According to DFT-PBEsol, Na2LiRhH6 in P-3m1 has a lowest optical phonon at the zone centre (negative if imaginary) of 132.7 cm⁻¹, a mean electronic relative permittivity of 3.276, a long-wavelength refractive index (mean over directions) of 1.810 and a birefringence (extraordinary less ordinary index) of 0.016.
At the DFT-r2SCAN level, Ba2ZnSeO6 in Fm-3m, cubic (+2.4% biaxial strain parallel to (001)) shows a lowest optical phonon at the zone centre (negative if imaginary) of 63.76 cm⁻¹.
According to DFT-r2SCAN, InSnSb in P3m1 (+1.5% uniaxial strain along [0001]) has a lowest optical phonon at the zone centre (negative if imaginary) of 73.37 cm⁻¹.
At the rVV10 level, WVS3Se in P3m1, trigonal (+0.5% biaxial strain parallel to (0001)) shows a lowest optical phonon at the zone centre (negative if imaginary) of 27.49 cm⁻¹.
According to DFT-r2SCAN, Ta2NiIrPt2Zn2 in C222, orthorhombic has a lowest optical phonon at the zone centre (negative if imaginary) of 69.33 cm⁻¹.
According to DFT-PBEsol, TaNbNi4Al6 in I4/mmm has a lowest optical phonon at the zone centre (negative if imaginary) of 113.2 cm⁻¹.
According to DFT-r2SCAN, TeSe3O12 in P2, monoclinic (+3% shear deformation between [001] and [010]) has a lowest optical phonon at the zone centre (negative if imaginary) of 77.15 cm⁻¹, a mean electronic relative permittivity of 4.468 and a long-wavelength refractive index (mean over directions) of 2.114.
According to DFT-r2SCAN, K2SCl6 in C2/m, monoclinic has a lowest optical phonon at the zone centre (negative if imaginary) of 13.22 cm⁻¹.